Task: estimate the r2SCAN meta-GGA result for an Al dopant on a Ni site (site 2 of 2) in Ni2Si2TiW (P21/m, no. 11) (1/8 substitution).
Answer: D(E) averaged from about 0.4 eV below to about 0.4 eV above EF 0.537 states/eV per atom

Task: estimate the DFT (PBEsol) result for Co substituting for Rh in LaRhIn2 (Cmcm) (1 in 8).
Answer: D(E) averaged from about 0.4 eV below to about 0.4 eV above EF 0.484 states/eV per atom

Task: estimate the r2SCAN meta-GGA result for AgCuZn2 (I-4m2, no. 119).
Answer: D(E) averaged from about 0.4 eV below to about 0.4 eV above EF 0.206 states/eV per atom

Q: What does HSE06 hybrid DFT give for a neutral Bi-on-Pd antisite (site 1 of 3) in Pd8In2Bi (P4/mmm) (33-atom cell)?
A: The D(E) averaged from about 0.4 eV below to about 0.4 eV above EF is 0.239 states/eV per atom.